Computed values

Formula & Space group & Method & me* [m_e] \\
\hline
Am2CrO7Sb & Imma, no. 74 & r2SCAN+U & 4.20 \\
DyI3O9 & P2_1/c, no. 14 & DFT-r2SCAN & 3.60 \\
Ag3Te4TiTl & P-43m, no. 215 & r2SCAN+rVV10 & 2.00 \\
I2In & Pnna, no. 52 & r2SCAN+rVV10 & 0.45 \\
Ba4LaO12Ru3 & Cm, no. 8 & DFT-r2SCAN & 11.00 \\
Ag2Ca2IrO6 & C2/m, no. 12 & DFT-r2SCAN & 9.60 \\
O8ReScW & P3m1, no. 156 & r2SCAN+rVV10 & 2.60 \\
BiCa2LuO6 & P2_1/c, no. 14 & DFT-r2SCAN & 0.73 \\
Cl8Mo2N & P2/c, no. 13 & r2SCAN+U+rVV10 & 32.00 \\
CrSe2 & R3m, no. 160 & r2SCAN+rVV10 & 1.80 \\
AsBaCsS4 & Pnma, no. 62 & r2SCAN+rVV10 & 0.66 \\
Br6In2ScTl & R-3, no. 148 & r2SCAN+rVV10 & 1.20 \\
CaMn2O6Sr & Cmmm, no. 65 & r2SCAN+U & 0.45 \\
Cr2MgSe4 & Fd-3m, no. 227 & DFT-r2SCAN & 0.69 \\
GaLa2N3 & C2/c, no. 15 & DFT-r2SCAN & 1.20 \\
C13H20O6S & P-1, no. 2 & r2SCAN+rVV10 & 27.00 \\
BaCoNd2O5 & Immm, no. 71 & r2SCAN+U & 0.89 \\
KLiS5U2 & I4/mcm, no. 140 & DFT-r2SCAN & 9.70 \\
B2C8N8Zn & P-3m1, no. 164 & r2SCAN+rVV10 & 1.90 \\
Cu5MoO30Sr10W4 & I4/m, no. 87 & DFT-r2SCAN & 1.50 \\
I6Sn2Sr & C2/m, no. 12 & r2SCAN+rVV10 & 0.60 \\
KMnRbS3 & P-1, no. 2 & r2SCAN+rVV10 & 3.10 \\
Mn3O14P4 & P1, no. 1 & r2SCAN+U & 11.00 \\
AcCuO6Te & P312, no. 149 & DFT-r2SCAN & 7.10 \\
C16H14N2S3 & P-1, no. 2 & r2SCAN+rVV10 & 6.40 \\
Ac2CdO8Os & P-1, no. 2 & DFT-r2SCAN & 1.50 \\
Ca2Sb2O6(O2) & P-1 & DFT-r2SCAN & 0.90 \\
B2Ba2CuO6 & C2/m, no. 12 & DFT-r2SCAN & 4.50 \\
Ba3O7Sr4 & Immm, no. 71 & DFT-r2SCAN & 0.62 \\
SbOF3 & Imma & r2SCAN+rVV10 & 0.56 \\
CdH2S2 & P-1, no. 2 & r2SCAN+rVV10 & 0.31 \\
KHS2O7 & P21/c & DFT-r2SCAN & 0.67 \\